Al on Lu's site in Al2Lu in Fd-3m was studied in r²SCAN + dilute-defect thermodynamics (remark: not checked against measurements), where its effective formation energy at low temperature (stoichiometric crystal) equals 1.71 eV.

Within PBEsol + dilute-defect thermodynamics, an aluminum self-interstitial in Al2Ti in #65 (axes labelled so that a is shorter than b) (remark: not checked against measurements; a host atom left its site as it relaxed) is found to have an effective formation energy at low temperature (stoichiometric crystal) of 3.89 eV.

A vacant molybdenum site in Al5Mo in #167 was studied in r²SCAN + dilute-defect thermodynamics (remark: not checked against measurements), where its effective formation energy at low temperature (stoichiometric crystal) equals 1.26 eV.

Cu on Al's site in CuAl in C2/m (the 2d Al site, cell with β = 125°) was studied in PBEsol + dilute-defect thermodynamics (remark: not checked against measurements), where its effective formation energy at low temperature (stoichiometric crystal) equals 0.42 eV.

Within r²SCAN + dilute-defect thermodynamics, a niobium self-interstitial in Al3Nb (niobium trialuminide) in #139 (tetragonal D0_22, defect forces one Al out of its lattice position) (remark: not checked against measurements; may not be converged with the cell's size) is found to have an effective formation energy at low temperature (stoichiometric crystal) of 6.32 eV.

An aluminum self-interstitial in RuAl (ruthenium monoaluminide) in #221 (with one ruthenium atom dislodged from its original site) was studied in PBEsol + dilute-defect thermodynamics (remark: not checked against measurements; may not be converged with the cell's size; may depend on the cell's size), where its effective formation energy at low temperature (stoichiometric crystal) equals 5.77 eV.

Within RPBE + dilute-defect thermodynamics, a vacant silicon site in VSi2 (vanadium disilicide) in #180 (remark: not checked against measurements) is found to have an effective formation energy at low temperature (stoichiometric crystal) of 1.98 eV.

Within PBEsol + dilute-defect thermodynamics, a vacant titanium site in Ti5Si3 (pentatitanium trisilicide) in #193 (Ti 6g site) (remark: not checked against measurements) is found to have an effective formation energy at low temperature (stoichiometric crystal) of 3.59 eV.

A gold self-interstitial in AuAl in #11 (β = 92°) was studied in r²SCAN + dilute-defect thermodynamics (remark: not checked against measurements), where its effective formation energy at low temperature (stoichiometric crystal) equals 1.89 eV.

Within PBEsol + dilute-defect thermodynamics, Al vacancy in Pd2Al3 in P-3m1 (the 1a Al site) (remark: not checked against measurements) is found to have an effective formation energy at low temperature (stoichiometric crystal) of 2.02 eV.

Within PBEsol + dilute-defect thermodynamics, a silicon self-interstitial in WSi2 (tungsten silicide) in #139 (remark: not checked against measurements; may not be converged with the cell's size) is found to have an effective formation energy at low temperature (stoichiometric crystal) of 6.04 eV.

A vacant aluminum site in OsAl in #221 was studied in PBEsol + dilute-defect thermodynamics (remark: not checked against measurements), where its effective formation energy at low temperature (stoichiometric crystal) equals 3.46 eV.

Ti on Si's site in TiSi2 in Cmcm (the 4c Si site whose nearest neighbor is Si at 2.51 Å) was studied in PBEsol + dilute-defect thermodynamics (remark: not checked against measurements), where its effective formation energy at low temperature (stoichiometric crystal) equals 2.95 eV.

Within PBEsol + dilute-defect thermodynamics, a vacant iridium site in IrAl in #221 (remark: not checked against measurements; may not be converged with the cell's size; defects are too plentiful for the dilute model) is found to have an effective formation energy at low temperature (stoichiometric crystal) of 0.08 eV.

Within r²SCAN + dilute-defect thermodynamics, a rhodium self-interstitial in RhAl (rhodium aluminide) in #221 (remark: not checked against measurements; a host atom left its site as it relaxed; may not be converged with the cell's size) is found to have an effective formation energy at low temperature (stoichiometric crystal) of 7.75 eV.

Within PBEsol + dilute-defect thermodynamics, an aluminum self-interstitial in Al2Y in #227 (remark: not checked against measurements; a host atom left its site as it relaxed) is found to have an effective formation energy at low temperature (stoichiometric crystal) of 3.67 eV.

Within PBEsol + dilute-defect thermodynamics, off-center Si on the La site in LaSi2 (lanthanum disilicide) in #141 (remark: not checked against measurements) is found to have an effective formation energy at low temperature (stoichiometric crystal) of 1.32 eV.

Al on Sc's site in Al2Sc in Fd-3m was studied in RPBE + dilute-defect thermodynamics (remark: not checked against measurements), where its effective formation energy at low temperature (stoichiometric crystal) equals 1.39 eV.

Within PBEsol + dilute-defect thermodynamics, an aluminum antisite on the copper site in Cu2Al3 in #164 (remark: not checked against measurements) is found to have an effective formation energy at low temperature (stoichiometric crystal) of 1.40 eV.

Within r²SCAN + dilute-defect thermodynamics, a vacant osmium site in OsSi (osmium monosilicide) in #221 (remark: not checked against measurements) is found to have an effective formation energy at low temperature (stoichiometric crystal) of 0.80 eV.

An osmium antisite on the aluminum site in Os2Al3 in #139 (Al 2a site) was studied in RPBE + dilute-defect thermodynamics (remark: not checked against measurements), where its effective formation energy at low temperature (stoichiometric crystal) equals 1.29 eV.

A vacant silicon site in HfSi2 (hafnium disilicide) in #63 (4c Si position, closest atom Si at 2.58 Å) was studied in RPBE + dilute-defect thermodynamics (remark: not checked against measurements), where its effective formation energy at low temperature (stoichiometric crystal) equals 1.20 eV.

Within RPBE + dilute-defect thermodynamics, a silicon antisite on the rhodium site in RhSi (rhodium monosilicide) in #198 (remark: not checked against measurements; may not be converged with the cell's size) is found to have an effective formation energy at low temperature (stoichiometric crystal) of 3.05 eV.

A vacant aluminum site in Mo3Al in #223 was studied in RPBE + dilute-defect thermodynamics (remark: not checked against measurements), where its effective formation energy at low temperature (stoichiometric crystal) equals 2.97 eV.